Simulation summary

r2SCAN run on Ag2CrF6 (#150) finished: incompressibility = 57 GPa
r2SCAN+rVV10 run on LiBaN (#62) finished: incompressibility = 45 GPa
r2SCAN run on Mn2FeSi (F-43m) finished: incompressibility = 136 GPa
r2SCAN+U run on FeInF5 (#15) finished: incompressibility = 97 GPa